formula; system; theory; remark; result
the gas-phase reaction Ir(EtCp)(cod) → Ir(cod) + EtCp; cod: 1,5-cyclooctadiene; CCSD(T)//PBE0-D3(BJ); not checked against measurements; reaction enthalpy at 298 K 486.1 kJ/mol
ScCl3 + CH3CH(CH3)OH → Sc(CH3CH(CH3)O)Cl2 + HCl (protonolysis, gas phase); -; CCSD(T)//ωB97X-D3(BJ); the same calculation in ωB97M-V missed its lab check on transition metals' reaction enthalpies; reaction enthalpy at 298 K 3.3 kJ/mol
SiCl4 + Zn(C2H5)2 → SiCl3CH2CH3 + Zn(C2H5)Cl (gas-phase ligand exchange); -; PBE0-D3(BJ)//ωB97X-D3(BJ); not checked against measurements; reaction enthalpy at 298 K -104.5 kJ/mol
gas-phase silylation Rh(hfac)(CO)2 + Si2H6 → Rh(SiH3)(CO)2 + SiH3OC(CF3)(CHC(CF3)(O)); hfac: hexafluoroacetylacetonate; ωB97M-V//ωB97X-D3(BJ); not checked against measurements; "reaction enthalpy at 298 K 53.4 kJ/mol; Gibbs energy of reaction at 100 °C and 1 bar 36.2 kJ/mol; Gibbs energy of reaction at 200 °C and 1 bar 32.0 kJ/mol; Gibbs energy of reaction at 300 °C and 1 bar 27.9 kJ/mol; Gibbs energy of reaction at 400 °C and 1 bar 23.9 kJ/mol"
gas-phase reaction Bi(OMe)3 + NH3 → Bi(NH2)(OMe)2 + MeOH; -; PBE0-D3(BJ); not checked against measurements; "reaction enthalpy at 298 K 31.1 kJ/mol; reaction entropy at 298 K and 1 bar 32 J/(mol K)"
TaI5 + Al(CH3)3 → Ta(CH3)I4 + Al(CH3)2I (gas-phase ligand exchange); -; PBE0-D3(BJ)//ωB97X-D3(BJ); not checked against measurements; reaction enthalpy at 298 K -32.0 kJ/mol
gas-phase reaction Hf(CH3)2Cp2 + B(OH)(OSiH3)2 → Hf(OB(OSiH3)2)(CH3)Cp2 + CH4; "second reactant: a molecular model of boron's hydroxyl; surface modeled: silica"; r²SCAN-D4//ωB97X-D3(BJ); not checked against measurements; reaction enthalpy at 298 K -185.2 kJ/mol
gas-phase reaction Al(CH3CH(CH2)CH3)2(CH3O) → Al(CH3CH(CH2)CH3)(CH3CHCH2)(CH3O) + CH3; -; ωB97M(2)//PBE0-D3(BJ); not checked against measurements; reaction enthalpy at 298 K 339.7 kJ/mol
gas-phase reaction Zn(OtBu)2 + NH3 → Zn(NH2)(OtBu) + tBuOH; -; PBE0-D3(BJ); not checked against measurements; "reaction enthalpy at 298 K 17.6 kJ/mol; reaction entropy at 298 K and 1 bar 32 J/(mol K)"
MoCl5 + AlH(CH3)2 → MoHCl4 + Al(CH3)2Cl (gas-phase ligand exchange); -; CCSD(T)//ωB97X-D3(BJ); not checked against measurements; reaction enthalpy at 298 K -117.2 kJ/mol
gas-phase reaction LaBr3 + NH3 → LaBr2(NH2) + HBr; -; ωB97M-V//PBE0-D3(BJ); not checked against measurements; "reaction enthalpy at 298 K 117.3 kJ/mol; Gibbs energy of reaction at 298 K and 1 bar 114 kJ/mol; Gibbs energy of reaction at 500 K and 1 bar 110 kJ/mol; Gibbs energy of reaction at 700 K and 1 bar 106 kJ/mol"
gas-phase reaction SiH3(NEtMe) → SiH3(NHMe) + C2H4; -; ωB97M-V//PBE0-D3(BJ); not checked against measurements; "reaction enthalpy at 298 K 76.8 kJ/mol; Gibbs energy of reaction at 298 K and 1 bar 28 kJ/mol; Gibbs energy of reaction at 500 K and 1 bar -6 kJ/mol; Gibbs energy of reaction at 700 K and 1 bar -40 kJ/mol"
the gas-phase silylation MoH2Cp2 + SiH4 → MoH(SiH3)Cp2 + H2; -; PBE0-D3(BJ)//ωB97X-D3(BJ); not checked against measurements; reaction enthalpy at 298 K -31.5 kJ/mol
the gas-phase reaction CH3NHCH2CH2N(CH3)CH3 → CH3N(CH2)CH3 + CH3NHCH2; -; PBE0-D3(BJ); not checked against measurements; "reaction enthalpy at 298 K 282.2 kJ/mol; reaction entropy at 298 K and 1 bar 199 J/(mol K)"
gas-phase reaction InH2(NiPr2) → InH2(NHiPr) + propene; -; PBE0-D3(BJ); not checked against measurements; "reaction enthalpy at 298 K 72.6 kJ/mol; reaction entropy at 298 K and 1 bar 191 J/(mol K)"
gas-phase reaction Al(CH3CH(CH2)CH3)2(iPr-amd) → AlH(CH3CH(CH2)CH3)(iPr-amd) + CH3C(CH2)CH3; iPr-amd: N,N'-diisopropylacetamidinate; r²SCAN-D4//PBE0-D3(BJ); the same calculation in ωB97M-V missed its lab check; reaction enthalpy at 298 K 106.5 kJ/mol
gas-phase reaction AlMe2Cl + H2O → AlMeCl(OH) + CH4; -; CCSD(T)//PBE0-D3(BJ); not checked against measurements; reaction enthalpy at 298 K -140.8 kJ/mol
gas-phase reaction CH2CCH2 → CH2CCH + H; -; rev-vdW-DF2//PBE0-D3(BJ); -; reaction enthalpy at 298 K 381.9 kJ/mol
the gas-phase reaction NbH3Cp2 → NbH3Cp + Cp; -; PBE0-D3(BJ); not checked against measurements; "reaction enthalpy at 298 K 464.0 kJ/mol; reaction entropy at 298 K and 1 bar 237 J/(mol K)"
the gas-phase reaction SiCl3OCH(CH2N(CH3)2)(CH3) → SiCl3OC(CH2)(CH3) + HN(CH3)2; -; ωB97M-V//PBE0-D3(BJ); not checked against measurements; reaction enthalpy at 298 K 82.3 kJ/mol
gas-phase reaction Al(iPr-amd)Cl2 → Al(CH3CH(CH3)NC(CH3)NCHCH3)Cl2 + CH3; iPr-amd: N,N'-diisopropylacetamidinate; rev-vdW-DF2//PBE0-D3(BJ); not checked against measurements; reaction enthalpy at 298 K 305.2 kJ/mol
gas-phase reaction SiCl3(OiPr) → SiHCl3 + Me2CO; -; ωB97M(2)//PBE0-D3(BJ); not checked against measurements; reaction enthalpy at 298 K 165.2 kJ/mol
the gas-phase ligand exchange MoO2Cl2 + AlH3 → MoH(O)2Cl + AlH2Cl; -; CCSD(T)//ωB97X-D3(BJ); not checked against measurements; reaction enthalpy at 298 K -35.6 kJ/mol
gas-phase reaction SiI3CH3 → CH3 + SiI3; -; rev-vdW-DF2//PBE0-D3(BJ); not checked against measurements; reaction enthalpy at 298 K 326.8 kJ/mol
gas-phase reaction Ir(EtCp)(cod) → Ir(cyclo[C(CH2)CHCHCHCH])(cod) + CH3; cod: 1,5-cyclooctadiene; RPBE//PBE0-D3(BJ); not checked against measurements; reaction enthalpy at 298 K 277.0 kJ/mol
gas-phase reaction CH3C(CH2)CH3 → CH3CCH2 + CH3; -; PBE0-D3(BJ); not checked against measurements; "reaction enthalpy at 298 K 404.3 kJ/mol; reaction entropy at 298 K and 1 bar 177 J/(mol K)"
gas-phase reaction TaF5 + SiH4 → TaHF4 + SiH3F; -; ωB97M-V//PBE0-D3(BJ) in PySCF; not checked against measurements; reaction enthalpy at 298 K 51.2 kJ/mol
gas-phase reaction AlCl2F → AlCl2 + F; -; r²SCAN-D4//PBE0-D3(BJ); not checked against measurements; reaction enthalpy at 298 K 626.3 kJ/mol
the gas-phase reaction TiCp(NMe2)3 + H2O → Ti(NMe2)3(OH) + CpH; -; CCSD(T)//PBE0-D3(BJ); not checked against measurements; reaction enthalpy at 298 K 15.2 kJ/mol
gas-phase reaction CH3Br → CH3 + Br; -; r²SCAN+rVV10//PBE0-D3(BJ); -; reaction enthalpy at 298 K 278.9 kJ/mol
gas-phase insertion Al(CH3CH(CH3)O)(CH3)2 + SiH2 → Al(CH3CH(CH3)O)(SiH2CH3)(CH3); -; PW6B95-D3(BJ)//ωB97X-D3(BJ); -; reaction enthalpy at 298 K -226.9 kJ/mol
the gas-phase reaction Ru(CH3)Cp(CO)2 → RuCp(CO)2 + CH3; -; PBE0-D3(BJ); not checked against measurements; "reaction enthalpy at 298 K 225.6 kJ/mol; reaction entropy at 298 K and 1 bar 165 J/(mol K)"